Simulation summary

Q: What does r²SCAN give for the (100) surface of Ba2ZrNbO6 (space group Fm-3m)?
A: The surface energy γ is 1.2 J/m2.

Task: estimate the r²SCAN+rVV10 result for a (21-30) slab of wurtzite CdSe.
Answer: surface energy γ 0.4 J/m2

Q: What does r²SCAN give for the (120) surface of LaZnO2F (space group Pnma)?
A: The surface energy γ is 0.8 J/m2.

Q: What does r²SCAN give for the (110) surface of cubic SrTiO3 (space group Pm-3m)?
A: The surface energy γ is 1.2 J/m2.

Task: estimate the r²SCAN result for the (001) surface of ZrNb13N (space group P4/nmm).
Answer: surface energy γ 1.8 J/m2

Task: estimate the r²SCAN result for a (101) slab of AlHg2CuTe4 (space group I-42m).
Answer: surface energy γ 0.2 J/m2

Q: What does r²SCAN give for a (100) slab of antiperovskite InLa3O?
A: The surface energy γ is 0.9 J/m2.

Q: What does r²SCAN give for a (0001) slab of InBiSe2 (space group R-3m)?
A: The surface energy γ is 0.2 J/m2.

Q: What does r²SCAN+rVV10 give for a (310) slab of WBi2Ag2O7 (space group Cc)?
A: The surface energy γ is 0.8 J/m2.

Q: What does r²SCAN give for the (001) surface of Sr6La2Al4O15 (space group Cc)?
A: The surface energy γ is 1.1 J/m2.

Q: What does r²SCAN give for the (101) surface of YbW4C4 (space group I4/m)?
A: The surface energy γ is 2.3 J/m2.

Q: What does r²SCAN give for a (101) slab of Cs3ScB2O6 (space group P2_1)?
A: The surface energy γ is 0.3 J/m2.

Task: estimate the r²SCAN+rVV10 result for a (102) slab of MoTeSe (space group Pm) (remark: may be polar).
Answer: surface energy γ 0.8 J/m2

Q: What does r²SCAN+rVV10 give for a (100) slab of Zn2CdI6 (space group Fdd2) (remark: perhaps lowered by a distortion)?
A: The surface energy γ is 0.2 J/m2.

Task: estimate the r²SCAN result for a (101) slab of NiScHo (space group Pnma) (spin polarisation off).
Answer: surface energy γ 1.4 J/m2

Task: estimate the r²SCAN+U result for a (0001) slab of Ti2Cr2Ni2O9 (space group P-3c1).
Answer: surface energy γ 1.5 J/m2

Task: estimate the r²SCAN result for a (0001) slab of Au5V4N3 (space group P-6m2).
Answer: surface energy γ 0.6 J/m2

Q: What does r²SCAN give for a (001) slab of Cu2AgPSe4 (space group I-42m)?
A: The surface energy γ is 0.3 J/m2.

Task: estimate the r²SCAN result for a (001) slab of Zr6N5 (space group P4/mmm).
Answer: surface energy γ 1.5 J/m2

Task: estimate the r²SCAN result for a (110) slab of BeMgSi (space group F-43m).
Answer: surface energy γ 1.2 J/m2

Q: What does r²SCAN give for a (001) slab of BeHg3S4 (space group I-42m)?
A: The surface energy γ is 0.3 J/m2.

Task: estimate the r²SCAN+rVV10 result for a (11-20) slab of CuPS (space group P6_1).
Answer: surface energy γ 0.7 J/m2

Task: estimate the r²SCAN result for a (011) slab of InBiNa2Se4 (space group P2/c).
Answer: surface energy γ 0.2 J/m2

Task: estimate the r²SCAN+rVV10 result for the (102) surface of Cs3AsTe4 (space group Pnma).
Answer: surface energy γ 0.3 J/m2

Task: estimate the r²SCAN result for the (110) surface of Zr3Zn2AlN (space group Fd-3m).
Answer: surface energy γ 1.9 J/m2

Q: What does r²SCAN give for a (001) slab of Al2PtRu (space group P2_1)?
A: The surface energy γ is 2.0 J/m2.

Q: What does r²SCAN+rVV10 give for a (110) slab of Sn2PbPo3 (space group I4/mmm)?
A: The surface energy γ is 0.3 J/m2.

Task: estimate the r²SCAN+rVV10 result for a (001) slab of RuLa4N5 (space group Immm).
Answer: surface energy γ 0.8 J/m2

Q: What does r²SCAN give for a (121) slab of AlTlO3 (space group Pnma)?
A: The surface energy γ is 1.1 J/m2.

Task: estimate the r²SCAN result for a (100) slab of Sc4CO3 (space group Pm-3m).
Answer: surface energy γ 1.3 J/m2

Task: estimate the GGA-PBEsol result for a (116) slab of Cu2MgSi2 (space group I4/mmm).
Answer: surface energy γ 1.2 J/m2

Q: What does r²SCAN give for a (301) slab of Ni4FeGd (space group Pmma)?
A: The surface energy γ is 2.0 J/m2.